Calculations on the CeO2 (110)–Mo (110) interface with r2SCAN+rVV10 (remark: this method failed a lab check: a work of adhesion's change between two substrates) yield an interfacial cleavage energy of 2.37 J m⁻², an adhesion work (no more than twice the surface energy of the metal) of 2.37 J m⁻² and a Young contact angle θY of 107 deg.